{"compound": "gaseous RhClBr⁺", "system": "triplet, cation of: bromochlororhodium", "method": "PBE0-D3(BJ)//ωB97X-D3(BJ)", "remark": "the singlet is spin-contaminated, so the true gap is probably about twice this; a ground state's spin is unsure", "singlet–triplet electronic energy gap (E_S − E_T) [eV]": 0.20}
{"compound": "gaseous Ir(OAc)2⁺", "system": "triplet, cation of: bis(acetato)iridium", "method": "r²SCAN-D4//ωB97X-D3(BJ)", "remark": "the singlet is spin-contaminated, so the true gap is probably about twice this", "singlet–triplet electronic energy gap (E_S − E_T) [eV]": 0.24}
{"compound": "gaseous IrCp(PMe3)", "system": "name: (cyclopentadienyl)(trimethylphosphine)iridium", "method": "B2GP-PLYP-D3(BJ)//ωB97X-D3(BJ)", "remark": "the singlet is spin-contaminated, so the true gap is probably about twice this", "singlet–triplet electronic energy gap (E_S − E_T) [eV]": 0.16}
{"compound": "gaseous V(NH2)3", "system": "name: triamidovanadium", "method": "ωB97M-V//ωB97X-D3(BJ)", "remark": "the singlet is spin-contaminated, so the true gap is probably about twice this", "singlet–triplet electronic energy gap (E_S − E_T) [eV]": 0.41}
{"compound": "gaseous TiF(NH3)⁻", "system": "triplet, anion of: amminefluorotitanium", "method": "r²SCAN-D4//ωB97X-D3(BJ)", "remark": "the singlet is spin-contaminated, so the true gap is probably about twice this", "singlet–triplet electronic energy gap (E_S − E_T) [eV]": 0.41}
{"compound": "gaseous IrO2H2⁻", "system": "triplet, anion of: dihydridodioxoiridium", "method": "B2GP-PLYP-D3(BJ)//ωB97X-D3(BJ)", "remark": "a ground state's spin is unsure", "singlet–triplet electronic energy gap (E_S − E_T) [eV]": -0.18}
{"compound": "gaseous PdOCl⁻", "system": "triplet, anion of: chlorooxopalladium", "method": "B2GP-PLYP-D3(BJ)//ωB97X-D3(BJ)", "remark": "the singlet is spin-contaminated, so the true gap is probably about twice this", "singlet–triplet electronic energy gap (E_S − E_T) [eV]": 0.88}
{"compound": "gaseous MoH4", "system": "name: molybdenum tetrahydride", "method": "r²SCAN-D4//ωB97X-D3(BJ)", "remark": "the singlet is spin-contaminated, so the true gap is probably about twice this", "singlet–triplet electronic energy gap (E_S − E_T) [eV]": 0.55}